Simulation summary

crystal & symmetry & theory & remark & ΔH_mix relative to IrAsTe (Pca21) and IrSbTe (Pca21) [meV per atom] \\
\hline
Ir2SbAsTe2 & No. 4 & r2SCAN0 & doubtful: it includes the strain energy of another functional's geometry & 26.94 \\
Ir4SbAs3Te4 & No. 1 & LDA & doubtful: it includes the strain energy of another functional's geometry & 18.64 \\